Calculated properties

| compound | space group | case | functional | remark | result |
|---|---|---|---|---|---|
| sudovikovite (PtSe$_2$) | - | neutral Se antisite on the Pt site ($\mathrm{Se_{Pt}}$), Pt-rich limit, 27-atom supercell | r2SCAN+rVV10 | doubtful: it includes the strain energy of another functional's geometry | E$_{form}$ 2.72 eV |
| Ti$_3$PtC$_2$ | P6$_3$/mmc | - | r2SCAN+D3(BJ)+SOC | - | electronic DOS in a window of about ±0.4 eV centered on the Fermi energy 0.507 states/eV per atom |
| Heusler MnFe$_2$Si | - | Au on the Fe site ($\mathrm{Au_{Fe}}$), 1-in-16 replacement | SevenNet-0 (machine-learned potential) | - | energy of substitution 2.29 eV |
| Ti$_6$RhCu (100) | I4/mmm | film 6.4 angstroms in thickness | r2SCAN | - | γ$_{surf}$ 2.01 J m⁻² |
| chalcopyrite ZnSnN$_2$ (110) | - | film 5.0 angstroms in thickness | HSE12 | - | E$_{vac}$ − E$_{VBM}$ 6.12 eV |
| NaRhF6 | Fm-3m | (001) surface, 12.5 Å film | LDA | - | work function φ 7.97 eV |
| SiO2 | I-42d | Fe substituting for Si, 25% Fe | r2SCAN+rVV10 | - | net spin magnetic moment per cell 4 μ_B |
| Fe$_3$Co$_2$Ni$_3$ | P4mm | Mn on the Fe site ($\mathrm{Mn_{Fe}}$) (site 1 of 3), with 16.7% manganese | PBEsol | doubtful | electronic DOS in a window of about ±0.4 eV centered on the Fermi energy 1.165 states/eV per atom; spin polarisation near the Fermi level -35.93 %; net spin magnetic moment per cell 18.1 μ_B; maximum site-projected spin moment 2.578 μ_B |
| Ta4Ga2C | - | (100) film, about 7 Å thick (on the ordered crystal's own axes) | LDA | - | electronic DOS in a window of about ±0.2 eV centered on the Fermi energy 0.685 states/eV per atom |
| Sr$_3$AsSb (100) | Pmmn | film 7.1 angstroms in thickness | mBEEF | doubtful: it includes the strain energy of another functional's geometry | γ$_{surf}$ 0.74 J m⁻² |
| Sr$_2$Mn$_3$As$_2$O$_2$ (100) | I4/mmm | film 7.8 angstroms in thickness | vdW-DF | - | magnetization M 0.97 μB per atom |
| Y2PdGe | Amm2 | - | WC | - | electronic DOS in a window of about ±0.2 eV centered on the Fermi energy 0.519 states/eV per atom; ⟨v$_F$⟩ 3.284 10⁵ m/s |